Calculated properties

a-HfO$_2$ (6.7 OH/nm²), reaction O-H* + ZnEt2 → O-ZnEt* + C2H6 (ZnEt2 = diethylzinc) at a full inhibitor layer of butanethiol (bound by BuSH + OH* → C4H9S* + H2O; 3.3 per nm²), cell footprint 1.19 nm² by HSE06-D3(BJ)//r2SCAN+rVV10 (remark: not checked against measurements; one patch of a glass that a learned potential made) → TS energy relative to separated reactants -0.21 eV, E$_a$ from the adsorbed state 0.46 eV, E$_{TS}$(inhibited) − E$_{TS}$(uninhibited), each at its best site 0.24 eV, reaction energy before product desorption, relative to the separated reactants -1.67 eV, reaction energy including product desorption, relative to the separated reactants -1.52 eV
bare TiN(100), reaction [C2H5O]* + Ru(chd)(CO)3 → [C2H5O]Ru(chd)(CO)2* + CO (Ru(chd)(CO)3 = tricarbonyl(1,3-cyclohexadiene)ruthenium) at a full inhibitor layer of ethanol (bound by EtOH → C2H5O* + ½ H2; 6.7 per nm²), less one molecule per cell,, 1.78 nm² cell by rev-vdW-DF2//r2SCAN+rVV10 (remark: not checked against measurements; from a constrained structure, not a true saddle) → TS energy relative to separated reactants 3.33 eV, E$_a$ from the adsorbed state 3.89 eV
dried non-crystalline SiO$_2$ featuring exposed, strained Si sites and free OH groups at an areal density of 1.4 nm⁻², reaction Ru(EtCp)2 → RuC14H17* + H* (Ru(EtCp)2 = bis(ethylcyclopentadienyl)ruthenium) at a full inhibitor layer of aniline (bound by aniline → C6H6N* + H*; 1.4 per nm²), cell footprint 1.45 nm² by ωB97M-V//r2SCAN+rVV10 (remark: not checked against measurements; one patch of a glass that a learned potential made; the slab has a lower form) → TS energy relative to separated reactants 1.58 eV, E$_a$ from the adsorbed state 2.67 eV, reaction energy before product desorption, relative to the separated reactants 0.30 eV
bare Pt(111), reaction Ru(tmm)(CO)3 → C7H5O3Ru* + H* (by C-H scission; Ru(tmm)(CO)3 = tricarbonyl(trimethylenemethane)ruthenium) at a full inhibitor layer of 3-hexyne (bound by hexyne → C6H9* + ½ H2; 3.0 per nm²), less one molecule per cell,, 1.67 nm² cell by rev-vdW-DF2//r2SCAN+rVV10 (remark: not checked against measurements) → TS energy relative to separated reactants 0.36 eV, E$_a$ from the adsorbed state 0.45 eV, E$_{TS}$(inhibited) − E$_{TS}$(uninhibited), each at its best site 2.69 eV, reaction energy before product desorption, relative to the separated reactants 0.07 eV
bare ruthenium(0001), reaction Hf(NMe2)4 → Hf(NMe2)3* + NMe2* (Hf(NMe2)4 = tetrakis(dimethylamido)hafnium) at a full inhibitor layer of pentanenitrile (bound by BuCN → C5H8N* + ½ H2; 2.5 per nm²), cell footprint 1.57 nm² by r2SCAN+rVV10 (remark: not checked against measurements; an unconfirmed saddle; the inhibitors move aside, over an unknown barrier) → TS energy relative to separated reactants 0.51 eV, E$_a$ from the adsorbed state 1.38 eV, E$_{TS}$(inhibited) − E$_{TS}$(uninhibited), each at its best site 3.71 eV
hydroxylated rutile SnO$_2$(110) surface, terminal OH density 4.7 nm⁻² and bridging OH density 4.7 nm⁻², reaction O-[C3H9Si]* + Ru(EtCp)2 → O-Ru(EtCp)* + [C3H9Si]EtCp (Ru(EtCp)2 = bis(ethylcyclopentadienyl)ruthenium) at a full inhibitor layer of (dimethylamino)trimethylsilane (bound by SiMe3(NMe2) + H* → SiC3H9* + C2H7N; 2.3 per nm²), less one molecule per cell,, cell footprint 1.29 nm² by optB88-vdW//r2SCAN+rVV10 (remark: not checked against measurements; a higher saddle may lie on the way; from a constrained structure, not a true saddle; may be too low, as electrons probably enter the slab's coarsely sampled conduction band; sensitive to the slab's thickness; the true top may be higher) → TS energy relative to separated reactants 2.45 eV
native oxide of Co metal (wurtzite CoO(0001) model, 5.7 bridging OH groups per nm²), reaction C2H5O* + H2O → EtOH + OH* at a full inhibitor layer of ethanol (bound by EtOH + OH* → C2H5O* + H2O; 5.7 per nm²), cell footprint 1.40 nm² by r2SCAN+rVV10 (remark: this method missed its lab check on layers' densities and losses; the reference surface relaxed to a lower form) → TS energy relative to separated reactants -0.28 eV, reaction energy before product desorption, relative to the separated reactants -0.43 eV, reaction energy including product desorption, relative to the separated reactants 0.24 eV, by-product desorption energy 0.67 eV
bare copper(111), reaction Ru(EtCp)2 → Ru(EtCp)* + EtCp* (Ru(EtCp)2 = bis(ethylcyclopentadienyl)ruthenium) at a full inhibitor layer of butyltrihydroxysilane (bound by Si(nBu)(OH)3 → SiC4H11O3* + ½ H2; 5.4 per nm²), less one molecule per cell,, cell footprint 1.48 nm² by rev-vdW-DF2//r2SCAN+rVV10 (remark: not checked against measurements; a surface atom is drawn up, over an unknown barrier; from a constrained structure, not a true saddle; the inhibitors move aside, over an unknown barrier; the reference layer relaxed to a lower form) → TS energy relative to separated reactants 3.61 eV, E$_a$ from the adsorbed state 4.09 eV
amorphous WO3 with 4.1 OH per nm² (a model of tungsten's native oxide), reaction C5H13O3Si* + H2 → C5H14O3Si + H* at a full inhibitor layer of trimethoxy(propyl)silane (bound by Si(nPr)(OMe)3 + H* → SiC5H13O2* + CH4O; 2.0 per nm²), 1.46 nm² cell by ωB97M-V//r2SCAN+rVV10 (remark: r2SCAN+rVV10 missed its lab check on layers' densities and losses; one patch of a glass that a learned potential made; the reference surface relaxed to a lower form) → TS energy relative to separated reactants 2.20 eV, reaction energy before product desorption, relative to the separated reactants 1.26 eV, reaction energy including product desorption, relative to the separated reactants 2.19 eV, by-product desorption energy 0.94 eV
(110)-oriented W with a (2×1) superstructure of O in threefold hollows (one O per two surface W atoms), reaction [C4H9S]* + Hf(NMe2)4 → NMe2* + [C4H9S]Hf(NMe2)3 (Hf(NMe2)4 = tetrakis(dimethylamido)hafnium) at a full inhibitor layer of butanethiol (bound by BuSH → C4H9S* + ½ H2; 5.3 per nm²), cell footprint 1.70 nm² by optB88-vdW//r2SCAN+rVV10 (remark: not checked against measurements; an inhibitor lifts off the surface, over an unknown barrier; from a constrained structure, not a true saddle) → TS energy relative to separated reactants 5.00 eV, E$_a$ from the adsorbed state 5.83 eV
a-Al$_2$O$_3$ (7.2 OH/nm²), reaction O-[C3H9Si]* + MoO2(acac)2 → O-MoO(acac)2(O[C3H9Si])* (MoO2(acac)2 = bis(acetylacetonato)dioxomolybdenum) at a full inhibitor layer of (dimethylamino)trimethylsilane (bound by SiMe3(NMe2) + H* → SiC3H9* + C2H7N; 2.7 per nm²), cell footprint 1.11 nm² by ωB97M-V//r2SCAN+rVV10 (remark: not checked against measurements; one patch of a glass that a learned potential made; the slab has a lower form) → TS energy relative to separated reactants 0.86 eV, E$_a$ from the adsorbed state 1.85 eV, reaction energy before product desorption, relative to the separated reactants 0.18 eV
(110)-oriented Mo with a (2×1) superstructure of O in threefold hollows (one O per two surface Mo atoms), reaction Hf(NMe2)4 → HfC6H18N3* + C2H6N* (Hf(NMe2)4 = tetrakis(dimethylamido)hafnium) at a full inhibitor layer of aniline (bound by aniline → C6H6N* + ½ H2; 3.9 per nm²), cell footprint 1.82 nm² by r2SCAN+rVV10 (remark: not checked against measurements; from a constrained structure, not a true saddle; the inhibitors move aside, over an unknown barrier) → TS energy relative to separated reactants 3.34 eV, E$_a$ from the adsorbed state 4.15 eV
hexagonal-phase La$_2$O$_3$(0001) hydroxylated to 10.0 OH groups/nm², reaction MoO2Cl2 → MoO2Cl* + Cl* at a full inhibitor layer of butanethiol (bound by BuSH + OH* → C4H9S* + H2O; 5.8 per nm²), less one molecule per cell,, cell footprint 1.20 nm² by rev-vdW-DF2//r2SCAN+rVV10 (remark: not checked against measurements; the slab has a lower form; the surface has many forms, and lower ones may exist; the top may be a constrained point on the way into the layer; the top of the way in, as none of the reaction's own was located) → TS energy relative to separated reactants -0.22 eV, E$_{TS}$(inhibited) − E$_{TS}$(uninhibited), each at its best site 2.44 eV
bare Rh(111), reaction HfCl4 → HfCl3* + Cl* at a full inhibitor layer of butanethiol (bound by BuSH → C4H9S* + ½ H2; 7.0 per nm²), less one molecule per cell,, 0.99 nm² cell by rev-vdW-DF2//r2SCAN+rVV10 (remark: not checked against measurements; its electronic state is in doubt; r2SCAN+rVV10's magnetism here may be an artefact; the inhibitors move aside, over an unknown barrier; the reference layer relaxed to a lower form; the top may be a constrained point on the way into the layer) → TS energy relative to separated reactants 2.99 eV, E$_{TS}$(inhibited) − E$_{TS}$(uninhibited), each at its best site 4.92 eV
β-Si3N4(0001) with 6.0 OH and 6.0 NH per nm², carrying the product of Ru(chd)(CO)3 → Ru(chd)(CO)2* + CO, reaction Ru(chd)(CO)2* + H2 → RuH(CO)2(chd·H)* (and then RuC8H10O2 leaves to the gas), cell footprint 1.50 nm² by r2SCAN+rVV10 (remark: not checked against measurements; a higher saddle may lie on the way; a lower path may exist; an unconfirmed saddle; the reference surface relaxed to a lower form; the saddle may be that of another motion; the slab has a lower form) → TS energy relative to separated reactants 0.82 eV
bare NiSi(010), in the setting Pnma, whose b is the shortest axis, reaction MoO2Cl2 → MoOCl2* + O*, 1.13 nm² cell by RPBE//r2SCAN+rVV10 (remark: r2SCAN+rVV10 missed its lab check on barriers; other bonds change too; the slab has a lower form) → TS energy relative to separated reactants -0.12 eV
hydroxylated m-ZrO$_2$($\bar{1}$11), bridging OH coverage 4.5 nm⁻², reaction Zr(NMe2)4 → Zr(NMe2)3* + NMe2* (Zr(NMe2)4 = tetrakis(dimethylamido)zirconium) at a full inhibitor layer of aniline (bound by aniline + OH* → C6H6N* + H2O; 2.3 per nm²), less one molecule per cell,, cell footprint 1.33 nm² by r2SCAN+rVV10 (remark: not checked against measurements) → TS energy relative to separated reactants -1.60 eV, E$_a$ from the adsorbed state 0.55 eV, E$_{TS}$(inhibited) − E$_{TS}$(uninhibited), each at its best site 0.04 eV
bare C54-TiSi2(001), reaction Hf(MeCp)2Me2 → C14H19Hf* + H* (by C-H scission; Hf(MeCp)2Me2 = dimethylbis(methylcyclopentadienyl)hafnium), 1.57 nm² cell by optB88-vdW//r2SCAN+rVV10 (remark: r2SCAN+rVV10 missed its lab check on barriers; the slab has a lower form) → TS energy relative to separated reactants -0.79 eV
hydroxylated wurtzite ZnO(0001), with 5.6 bridging OH per nm², reaction HfCl4 → HfCl3* + Cl* at a full inhibitor layer of (dimethylamino)trimethylsilane (bound by SiMe3(NMe2) + H* → SiC3H9* + C2H7N; 2.8 per nm²), 1.44 nm² cell by r2SCAN+rVV10 (remark: not checked against measurements; the polar slab has an unscreened field) → TS energy relative to separated reactants 0.64 eV, E$_a$ from the adsorbed state 0.97 eV